{"formula": "RuV3Zr2", "sg": "P63/mmc, hexagonal", "case": "(10-12) face", "xc": "r²SCAN", "γ_surf [J/m²]": 2.5}
{"formula": "Cr2LaKO8", "sg": "P21/c, monoclinic", "case": "neutral V_O, O-rich", "xc": "r2SCAN+U", "defect formation enthalpy ΔH_f [eV]": 2.4}
{"formula": "Co2TiB4", "sg": "Immm, orthorhombic", "case": "(112) face", "xc": "RPBE", "remark": "on (112), next to B, Co and Ti", "final-state energy E_FS for H2 dissociation (adjacent fragments, RPBE) [eV]": -0.67}
{"formula": "Ga7InCu8O16", "sg": "P1, triclinic", "case": "gap: HSE06, wavelength: 589, thickness: 500", "xc": "r²SCAN", "calculated Kane energy E_P of the lowest direct interband transition [eV]": 0.02}
{"formula": "Pd16B3", "sg": "C2/c", "xc": "LDA", "bulk modulus [GPa]": 214}
{"formula": "HfTa2C3", "sg": "Immm", "case": "(010) surface", "xc": "r²SCAN", "remark": "on (010), next to C and Hf", "r2SCAN H2* dissociation barrier [eV]": 0.70, "dissociative adsorption barrier of gas-phase H2 (r2SCAN) [eV]": 0.53, "H2 dissociated-state energy with the fragments next to each other (r2SCAN meta-GGA) [eV]": 0.37, "energy of the H2 dissociation transition state with the r2SCAN functional [eV]": 0.53}
{"formula": "DyCuPb", "sg": "P63mc", "xc": "r²SCAN", "density [g/cm3]": 10.81, "ΔE vs. competing phases [meV atom⁻¹]": 26, "density of states at the Fermi level [per eV per atom]": 0.12}
{"formula": "RuFeTb2Si2", "sg": "P-4m2, tetragonal", "case": "(001) face", "xc": "r2SCAN+rVV10", "γ_surf [J/m²]": 1.0}